DFT results

Calculations on V4SnC2S [P-6m2] with r2SCAN yield an electric field gradient V_zz at Sn of -27.7 ×10²¹ V/m², an EFG asymmetry parameter η at the Sn site of 0.00, an electric field gradient V_zz at C of 0.44 ×10²¹ V/m², an EFG asymmetry parameter η at the C site of 0.00, an electric field gradient V_zz at S of 1.79 ×10²¹ V/m² and an EFG asymmetry parameter η at the S site of 0.00.

Calculations on Al4 Ca1 Pd2 Y1 [Amm2] with r2SCAN yield an electric field gradient V_zz at Ca of -2.51 ×10²¹ V/m², an EFG asymmetry parameter η at the Ca site of 0.81, a Ca quadrupolar coupling constant C_Q (absolute value) of 2.47 MHz, a highest Ca NQR frequency of 0.492 MHz, an electric field gradient V_zz at Y of 7.89 ×10²¹ V/m² and an EFG asymmetry parameter η at the Y site of 0.95.